DFT results

## *CHCHCHCCCHO + *O → *CCHCHCCCHO + *OH on Rh(211)
rev-vdW-DF2 results
remark: this method missed its lab check
activation energy relative to the separately adsorbed reactants: 1.22 eV

## *NH2 + *O → *NH + *OH on Cu(111)
r2SCAN+rVV10//rev-vdW-DF2 results
remark: the same calculation in rev-vdW-DF2 missed its lab check
activation energy relative to the separately adsorbed reactants: 0.75 eV

## *IrCl(CO)3 + *Al → *Ir(CO)3 + *AlCl on Ir(111)
optB88-vdW//rev-vdW-DF2 results
remark: the same calculation in rev-vdW-DF2 missed its lab check
activation energy relative to the separately adsorbed reactants: 0.10 eV

## AlH3I + TiI3 → TiHI3 + AlH2I reaction with all species adsorbed on Al-terminated Al3Ti(110)
r2SCAN+rVV10//rev-vdW-DF2 results
remark: the same calculation in rev-vdW-DF2 missed its lab check; may include the slab's own magnetism
activation energy relative to the separately adsorbed reactants: 0.27 eV

## reaction Ru(acac)3* + O* → Ru(acac)2* + CH3C(O)2CHC(CH3)O* on Ru(0001), acac: acetylacetonate
r2SCAN+rVV10//rev-vdW-DF2 results
remark: the same calculation in rev-vdW-DF2 missed its lab check; an adsorbed state has a lower form, perhaps behind a barrier; the saddle is only one stage's, and another may be higher; a lower minimum lies just before the saddle; DFT didn't follow the whole path
activation energy relative to the separately adsorbed reactants: 1.01 eV

## the reaction NH3* + I* → NH2* + HI* on Si-terminated hexagonal MoSi2(10-11)
r2SCAN+rVV10//rev-vdW-DF2 results
remark: the same calculation in rev-vdW-DF2 missed its lab check; the surface itself rearranges
activation energy relative to the separately adsorbed reactants: 1.69 eV

## the reaction NH3* + I* → NH2* + HI* on Al/Sc-terminated Al3Sc(111)
RPBE//rev-vdW-DF2 results
activation energy relative to the separately adsorbed reactants: 1.74 eV

## TiBr4* + H* reaction yielding TiBr3* + HBr* on the Si-terminated (021) face of TiSi2 in the C49 structure (axis convention a < c < b)
r2SCAN+rVV10//rev-vdW-DF2 results
remark: the same calculation in rev-vdW-DF2 missed its lab check; probably too high; only an estimate, as no saddle converged
activation energy relative to the separately adsorbed reactants: 0.76 eV

## reaction Al(C2H5)3* + Ti(N(CH3)2)2Cl2* → Al(C2H5)3Cl* + Ti(N(CH3)2)2Cl* on Al-terminated γ-TiAl(110)
rev-vdW-DF2 results
remark: this method missed its lab check; close to its periodic image, so may depend on the cell's size; further bonds break past the saddle
activation energy relative to the separately adsorbed reactants: 0.88 eV

## reaction Ni(tmeda)Cl2* + SiI3* → Ni(tmeda)Cl* + SiClI3* on Ni-terminated δ-Ni2Si(100) (axes b < a < c), tmeda: tetramethylethylenediamine
RPBE//rev-vdW-DF2 results
remark: close to its periodic image, so may depend on the cell's size; only an estimate, as no saddle converged; further bonds break past the saddle
activation energy relative to the separately adsorbed reactants: 1.55 eV

## surface step MoH* + H* → Mo* + H2* on the Mo(110) surface
optB88-vdW//rev-vdW-DF2 results
remark: the same calculation in rev-vdW-DF2 missed its lab check; only an estimate, as no saddle converged
activation energy relative to the separately adsorbed reactants: 0.99 eV

## *CH3C(O)O + *O → *CH2C(O)O + *OH on Co(0001)
r2SCAN+rVV10//rev-vdW-DF2 results
remark: the same calculation in rev-vdW-DF2 missed its lab check
activation energy relative to the separately adsorbed reactants: 0.94 eV

## elementary step Al(CH3CH(CH2)CH3)2* + RuCl2(CO)3* → Al(CH3CH(CH2)CH3)2Cl* + RuCl(CO)3* over RuAl(100) with Al termination
rev-vdW-DF2 results
remark: this method missed its lab check
activation energy relative to the separately adsorbed reactants: 0.58 eV

## *CH3CH(C)NCHCNCCH2 + *O → *CH3CH(C)NCHCNCCH + *OH on Ni(111)
r2SCAN+rVV10//rev-vdW-DF2 results
remark: the same calculation in rev-vdW-DF2 missed its lab check; its magnetic state may differ from rev-vdW-DF2's
activation energy relative to the separately adsorbed reactants: 0.85 eV

## β-Mo2N(001) surface reaction MoONCl(ad) + H(ad) → MoON(ad) + HCl(ad) (Mo/N termination)
r2SCAN+rVV10//rev-vdW-DF2 results
remark: the same calculation in rev-vdW-DF2 missed its lab check; only an estimate, as no saddle converged
activation energy relative to the separately adsorbed reactants: 2.69 eV

## WO2Cl2(a) + H(a) → WO2Cl(a) + HCl(a) on tetragonal WSi2(112) (Si-terminated)
optB88-vdW//rev-vdW-DF2 results
remark: the same calculation in rev-vdW-DF2 missed its lab check
activation energy relative to the separately adsorbed reactants: 1.90 eV

## reaction between surface-bound CoCl2 and Al that leaves AlCl and CoCl adsorbed on a CoAl(110) surface terminated by both aluminum and cobalt
r2SCAN+rVV10//rev-vdW-DF2 results
remark: the same calculation in rev-vdW-DF2 missed its lab check; the energy of spin polarization is rev-vdW-DF2's; the saddle is only one stage's, and another may be higher; a lower minimum lies just before the saddle; DFT didn't follow the whole path; the slab's lower magnetic state isn't used
activation energy relative to the separately adsorbed reactants: 0.11 eV

## elementary step Al(CH3)2Cl2* + Rh(PF3)2* → Rh(CH3)(PF3)2* + Al(CH3)Cl2* on Al/Rh-terminated RhAl(110)
optB88-vdW//rev-vdW-DF2 results
remark: the same calculation in rev-vdW-DF2 missed its lab check
activation energy relative to the separately adsorbed reactants: 1.48 eV

## reaction Ni(dmap)* + H* → Ni* + Hdmap* on Si-terminated NiSi2(111), Hdmap: 1-dimethylamino-2-propanol, dmap: 1-dimethylamino-2-propoxide
r2SCAN+rVV10//rev-vdW-DF2 results
remark: the same calculation in rev-vdW-DF2 missed its lab check; the saddle is only one stage's, and another may be higher; DFT didn't follow the whole path
activation energy relative to the separately adsorbed reactants: 2.29 eV

## the reaction Ru(EtCp)2* + H* → Ru(EtCp)* + EtCpH* on Ru/Si-terminated CsCl-type RuSi(110), EtCpH: 1-ethylcyclopentadiene
optB88-vdW//rev-vdW-DF2 results
remark: the same calculation in rev-vdW-DF2 missed its lab check; the path may rise further; only an estimate, as no saddle converged
activation energy relative to the separately adsorbed reactants: 0.41 eV

## elementary step AlH(CH3)2Cl* + NiCl* → Al(CH3)2Cl* + NiHCl* on Al/Ni-terminated NiAl(110)
r2SCAN+rVV10//rev-vdW-DF2 results
remark: the same calculation in rev-vdW-DF2 missed its lab check; only an estimate, as no saddle converged; the top lies below the separated reactants or products
activation energy relative to the separately adsorbed reactants: -0.11 eV

## reaction SiN(CH3)2* + H* → HN(CH3)2* + Si* on Si-terminated MnP-type RhSi(011) (axes b < a < c)
optB88-vdW//rev-vdW-DF2 results
remark: the same calculation in rev-vdW-DF2 missed its lab check; only an estimate, as no saddle converged
activation energy relative to the separately adsorbed reactants: 0.88 eV